Calculated properties

When Sn substituting for Al in AgCdAlTe3 in Cm (1 in 6) is calculated with r2SCAN (remark: doubtful: a missing or small moment may come from starting with too little spin, or none), the calculated energy gap between occupied and unoccupied states is 0.000 eV.
When the neutral oxygen interstitial in La₂Ir₄CuSi₃ (lanthanum iridium copper silicide) in P4̄m2 (pure-element reservoirs, 30-atom supercell) is calculated with SevenNet-l3i5 (machine-learned potential), the defect formation enthalpy ΔH_f is -1.7 eV.
We ran LDA on the (010) surface of TlInF₃ (thallium indium fluoride) in C2/m (6.5 Å slab) (remark: doubtful: it includes the strain energy of another functional's geometry) and found that its specific surface energy is 0.5 J m⁻².
We ran r2SCAN on substitutional silicon on the nitrogen site (site 2 of 6) in In₂GaAl₃N₆ (indium gallium aluminum nitride) in Pm (doped with 16.7% silicon) (remark: doubtful) and found that its net magnetic moment of the simulation cell (spin only) is 0.250 μ_B and its maximum site-projected spin moment is 0.101 μ_B.
When substitutional silver on the silicon site (site 1 of 2) in silicon dioxide (SiO₂) in Ibam (1-in-18 replacement) is calculated with B1WC, the calculated maximum bandgap in the neighbourhood of the Fermi energy is 4.498 eV, the calculated energy gap between occupied and unoccupied states is 1.397 eV, the net magnetic moment of the simulation cell (spin only) is 1 μ_B and the maximum site-projected spin moment is 0.180 μ_B. Measurements on undoped SiO2 (amorphous) find a band gap of 8.8 eV (photoconductivity threshold taken as the gap).
We ran r2SCANh on Au substituting for Cd (site 1 of 2) in BeCd3Te4 in I-42m (1 in 15) and found that its calculated maximum bandgap in the neighbourhood of the Fermi energy is 1.405 eV and its maximum site-projected spin moment is 0.171 μ_B.
We ran PBEsol+DMFT on the (101) surface of Tl₂MnCl₂Br₄ in I4/mmm (5.7 Å slab) and found that its largest long-lived d-shell local moment in the paramagnetic state is 3.342 μ_B and its largest instantaneous d-shell magnetic moment is 3.546 μ_B.
We ran SCAN+rVV10 on TaNbO4 in I41 and found that its calculated maximum bandgap in the neighbourhood of the Fermi energy is 1.819 eV and its calculated energy gap between occupied and unoccupied states is 0.449 eV.
We ran PBEsol on a neutral Ge vacancy (4-fold site) in La2Rh4AlGe3 in P-4m2 (30-atom cell) and found that its average DOS within approximately ±0.4 eV of the Fermi level is 0.522 states/eV per atom.
When Pt₃Sb₂ (platinum antimonide) in Ibam is calculated with PET-OMAD-S (machine-learned potential), the formation energy from the elements is -0.3 eV atom⁻¹.
When Mo4RuPt2Ni in Amm2 is calculated with r2SCAN, the cell volume per atom is 15 Å³/atom.
When substitutional selenium on the antimony site (site 1 of 5) in InGa₅AsSb₅ in P3m1 (1-in-20 replacement) is calculated with BEEF-vdW (remark: doubtful: it includes the strain energy of another functional's geometry), the substitution energy E_sub is -0.3 eV.
We ran HSE06 on the (110) surface of Ta₃TiVC₅ (tantalum titanium vanadium carbide) in I4mm (8.7 Å slab) and found that its average DOS within approximately ±0.2 eV of the Fermi level is 0.285 states/eV per atom.
When a slab model of the (001) surface of intermetallic ZrTa₈Nb₂ (film thickness ~7 Å, plane indexed on the ordered lattice, V replacing the outermost Ta atoms) is calculated with PBEsol, the mean NN distance is 2.677 Å, the vertical distance between the top and bottom atoms is 5.819 Å and the distance from a substituent to the closest unsubstituted atom of the slab is 2.615 Å.
We ran HSE06 on Li2SnO3 in Cmc21 and found that its calculated band gap is 3.7 eV.
When the (110) surface of BaYAgSe3 in Cmcm (12.1 Å film) is calculated with HSE06, the specific surface energy is 0.5 J m⁻².
We ran r2SCAN+rVV10 on Ru4NiAl2Ge3 in Cm (remark: doubtful: it includes the strain energy of another functional's geometry) and found that its energy relative to the composition-weighted average of Ru₄NiGe₅ and Ru₄NiAl₅ in their C2/m forms is -48.44 meV/atom.
When intermetallic MgIr₄ in I4/m is calculated with PET-MAD-S 1.6 (machine-learned potential), the formation energy from the elements is -0.1 eV atom⁻¹.
We ran PET-OMat-S+D3(BJ) (machine-learned potential) on Zr₂TiS₃Se₃ in Cm (remark: without LO-TO splitting) and found that its ω_max(Γ) is 333 cm⁻¹.
We ran LDA on intermetallic Au₂ZnAl₂ in Pmmn and found that its average DOS within approximately ±0.2 eV of the Fermi level is 0.231 states/eV per atom.
When a neutral missing gallium atom (site 1 of 3) in intermetallic Y₄ZnGa₃ in Pmm2 (pure-element reservoirs, 32-atom supercell) is calculated with PET-OMAD-S (machine-learned potential), the defect formation enthalpy ΔH_f is 2.1 eV.
When HfRhAs (hafnium rhodium arsenide) in P6̄2m is calculated with MS1 (remark: doubtful: it includes the strain energy of another functional's geometry), the formation energy from the elements is -1.0 eV atom⁻¹.
We ran r2SCAN on the (001) surface of In₂Te (indium telluride) in C2/m (12.4 Å slab) (remark: doubtful: it includes the strain energy of another functional's geometry) and found that its specific surface energy is -0.1 J m⁻².
When S substituting for Br in K2RuBr6 in Fm-3m (1 in 24) is calculated with LDA (remark: doubtful: it includes the strain energy of another functional's geometry), the substitution energy E_sub is 1.5 eV.